First-principles data

In2SeS, sheet, +1.2% biaxial strain in its plane
functional: HSE06@PBE
remark: doubtful
electron affinity: 4.4 eV

InS, sheet
functional: PBEsol
electron affinity: 4.5 eV

In2ClBr, two-dimensional structure, biaxial in-plane strain ε = +2%
functional: HSE06@PBE
remark: doubtful
electron affinity: 2.4 eV

SnSb2Se2Te2, two-dimensional structure, +3.2% uniaxial strain along the shortest lattice vector
functional: RPBE
remark: doubtful
electron affinity: 4.5 eV

BiTeCl, two-dimensional structure
functional: HSE06+D3(BJ)
remark: doubtful
electron affinity: 3.8 eV

GeBrI, two-dimensional structure, biaxial in-plane strain ε = +1%
functional: PBE
remark: doubtful
electron affinity: 4.1 eV

WMoTe4, two-dimensional structure
functional: r²SCAN
electron affinity: 3.8 eV

HfSn3Se6S2, two-dimensional structure, biaxial in-plane strain ε = -0.75%
functional: PBE0@PBE
electron affinity: 5.3 eV

Ti2S3Se, two-dimensional structure
functional: r²SCAN
electron affinity: 5.8 eV

SnGeSSe, two-dimensional structure, ε = +2% along the shortest lattice translation, zero transverse strain
functional: PBEsol
electron affinity: 3.8 eV

W2Te3S, two-dimensional structure
functional: HSE06
remark: doubtful
electron affinity: 3.6 eV

BiSb3S6, two-dimensional structure, biaxial in-plane strain ε = +0.8%
functional: LDA
electron affinity: 5.5 eV

Pt2SSe3, two-dimensional structure, biaxial in-plane strain ε = +1.2%
functional: PBE
remark: doubtful
electron affinity: 4.7 eV

BO2N, two-dimensional structure, uniaxial strain ε_yy = +0.5%, y in-plane and ⊥ shortest lattice vector
functional: PBEsol
remark: doubtful
electron affinity: 7.2 eV

AlBP2, two-dimensional structure
functional: LDA
electron affinity: 3.8 eV

VS2, two-dimensional structure, biaxial in-plane strain ε = +2%
functional: PBE
electron affinity: 5.9 eV